Ti₂Sn₂MoSe₁₀ (space group C2), sheet, 1 layer; r2SCAN+rVV10; WF: 5.66 eV